Calculations on double perovskite AgAsCl6Cs2 (Fm-3m, No. 225) (+2.4% uniaxial strain along [001], other dimensions held) with DFT-PBEsol yield a strain energy of 2.700 meV atom⁻¹ and a uniaxial stress σ (positive in tension) of 1.228 GPa.